Crystal & Symmetry & Case & Theory & Work function [eV] \\
\hline
NbRh4In3 & I4/mmm & (001) surface & r2SCAN meta-GGA & 4.0 \\
TaAu2 (11-21) surface & P6/mmm & - & r2SCAN meta-GGA & 4.3 \\